Computed values

According to r2SCAN meta-GGA, a Ga atom (neighbours O at 1.82, 1.85, 1.85 and 1.88 Å; nearest metal Zn at 2.85 Å) in a-InGaZnO4 (cooling rate 3 K/ps) (defect-free, quenched sample 5) (remark: not checked against measurements; a learned potential made the glass) has an initial-state chemical shift of the Ga 1s binding energy from its mean in the defect-free film of 0.00 eV.